DFT results

Ti₂MoAl intermetallic (P4₂/mmc)
functional: HSE06 hybrid DFT
calculated bandgap energy: 0.0 eV

LaGaOSeS (P21/m)
functional: HSE12s+SOC
calculated bandgap energy: 2.8 eV

V3N (P6322), on the lattice of W3N
functional: HSE06 hybrid DFT
calculated bandgap energy: 0.0 eV
observed: unstrained V3N (phase not stated): band gap 0 eV (metallic, no gap)

Al1 B1 N1 P1 (P3m1)
functional: M06-2X
calculated bandgap energy: 4.3 eV

CaRhO6Br (P312), on the lattice of CaRhO6I
functional: HSE06 hybrid DFT
calculated bandgap energy: 1.7 eV

Al1 As1 Ga3 N3 (P3m1), strained +1.2% in shear between [11̄00] and [112̄0]
functional: HSE06 hybrid DFT
calculated bandgap energy: 0.0 eV

TaNi₃Al₂ intermetallic (P4/mmm), with the lattice vectors of TaIr₃Al₂
functional: HSE06 hybrid DFT
calculated bandgap energy: 0.0 eV

magnesium arsenide MgAs₂ (I4₁22)
functional: HSEsol
calculated bandgap energy: 1.4 eV

O2 Si1 (Ama2)
functional: DD-RSH-CAM
calculated bandgap energy: 11.1 eV
observed: O2 Si1 (quartz, P3121): band gap 9.0 eV (approximate)

Ca1 Cd2 Ge1 Si1 (I4mm), with the lattice vectors of CaAg₂GeSi
functional: HSE12+SOC
calculated bandgap energy: 0.0 eV

BaSr5SSe3Te2 (Cm), -2.4% uniaxial strain along [100], other dimensions held
functional: HSE06 hybrid DFT
calculated bandgap energy: 2.6 eV

Pb1 S6 Se1 Zn6 (R3m)
functional: HSE06 hybrid DFT
calculated bandgap energy: 0.7 eV

Br1 Ca2 Cl1 H2 O2 (P3m1)
functional: AM05
calculated bandgap energy: 4.5 eV

cesium vanadium fluoride Cs₂VF₄ (I4/mmm)
functional: HSE06 hybrid DFT
calculated bandgap energy: 3.6 eV

gamma-P3N5 (Imm2)
functional: HSE06 hybrid DFT
calculated bandgap energy: 4.2 eV
observed: P3N5 (amorphous): optical gap 5.1 eV (film, approximate value)

magnesium lanthanum mercury phosphide Mg₂LaHgP₃ (P6₃/mmc), ε = +2.4% along [112̄0], all other strain components zero
functional: HSE06 hybrid DFT
calculated bandgap energy: 0.4 eV

Br1 Cl1 Cu1 Li4 P1 (Imm2)
functional: r2SCAN+D3(BJ)
calculated bandgap energy: 1.2 eV

HfZr3Zn2 (P4mm), on the lattice of HfZr3Cu2
functional: HSE06 hybrid DFT
calculated bandgap energy: 0.0 eV

strontium aluminum selenide SrAl₂Se₄ (P4/nbm)
functional: HSE06 hybrid DFT
calculated bandgap energy: 3.7 eV

niobium vanadium oxide Nb₃VO₁₀ (P1)
functional: HSE06 hybrid DFT
calculated bandgap energy: 3.9 eV

Cl2 I1 K1 (P6₃/mmc)
functional: HSE06 hybrid DFT
calculated bandgap energy: 3.3 eV

rubidium lutetium indium iodide RbLuIn₂I₆ (R3)
functional: r2SCAN meta-GGA
calculated bandgap energy: 3.0 eV

ordered Rb₀.₅Li₀.₅HCl₂ (I422)
functional: DD-RSH-CAM+SOC
calculated bandgap energy: 8.1 eV

K2YRuO6 (Fm-3m)
functional: DFT-LDA
calculated bandgap energy: 0.0 eV